Computed values

## Mg6PtGa2 [P-62m]
PBEsol results
ΔE<sub>f</sub>: -0.33 eV atom⁻¹

## CaPtSn [P-62m, #189]
PET-OMat-S (machine-learned potential) results
ΔE<sub>f</sub>: -0.90 eV atom⁻¹